At the ωB97X-D3(BJ) level, the gas-phase oxidative-addition pathway from RhCl(CO)2 + PH3 to RhH(PH2)Cl(CO)2 (remark: a species has a lower, rearranged form; the bond is only partly broken in the product) shows a P···H separation in the product after cleavage of this bond of 1.78 Å, a P–H Mayer bond order in the product (broken bond) of 0.41, a Rh–P internuclear separation for the product's new bond of 2.32 Å, a Mayer bond order (MBO) of the newly formed Rh–P bond in the product of 0.85, a Rh–H internuclear separation for the product's new bond of 1.59 Å and a Mayer bond order (MBO) of the newly formed Rh–H bond in the product of 0.60.